When Zr2TaSi2 in P4/mbm is calculated with r2SCAN, the ΔHf is -0.88 eV/atom.

We ran r2SCAN on the (10-10) surface of IrAl3 in P63/mmc and found that its surface formation energy is 1.27 J/m2.

We ran Meep, on r2SCAN on Sr2Cu3O4Cl2 in No. 139 (gap: own) and found that its reticle-induced offset in best focus between two pitches is 16.5 nm and its photomask dense-line image contrast is 99.9 %.

When PbSc2Te4 in No. 12 is calculated with r2SCAN, the ΔHf is -1.15 eV/atom.

When Li4Ti5O12 in No. 15 is calculated with r2SCAN+U, the 4ph share of the scattering rate of heat-carrying phonons (r2SCAN+U, 300 K) is 14.88 %.

When BaAg4Ge2 in No. 65 is calculated with r2SCAN, the ρ is 7.88 g/cc, the energy relative to competing phases is 50 meV atom⁻¹, the E_coh per atom is 3.26 eV/atom and the DOS(EF) is 0.37 per eV per atom.

When In4GeS4 in No. 205 (temperature: 300) is calculated with Boltzmann equation in PET-MAD, on a structure that the potential relaxed and DFT didn't, the mean lattice thermal conductivity κL at room temperature (BTE, machine learning potential) is 3.90 W/m·K, the largest eigenvalue of the κl tensor at room temperature (MLIP + BTE) is 3.90 W/m·K, the κL along the lowest-κ direction at room temperature (MLIP, BTE) is 3.90 W/m·K, the max-to-min anisotropy ratio of the phonon thermal conductivity at room temperature from BTE calculations with a machine-learned force field is 1.00, the MLIP-BTE average κ_lat at room temperature with no isotope scattering is 3.91 W/m·K and the mode-averaged relative phonon linewidth ⟨Γ/ω⟩ (MLFF + BTE, 300 K) is 1.09 %.

When orthorhombic LiGaSe2 is calculated with r2SCAN+rVV10, the shear elastic modulus is 19 GPa and the E is 50 GPa.